AgNa₇Si₈O₈N₈ [P1, no. 1]
functional: r2SCAN+rVV10
volume: 11.5 Å³/atom